{"compound": "junction between In0.9375Ga0.0625As0.375P0.625 and In0.25Al0.75As, strained to InP (001)", "method": "HSE06 with spin–orbit coupling", "conduction band offset E_c(In0.25Al0.75As) − E_c(In0.9375Ga0.0625As0.375P0.625) [eV]": 0.683, "valence band offset E_v(In0.9375Ga0.0625As0.375P0.625) − E_v(In0.25Al0.75As) [eV]": 0.099, "calculated band gap of In0.9375Ga0.0625As0.375P0.625 [eV]": 0.971, "calculated band gap of In0.25Al0.75As [eV]": 1.753}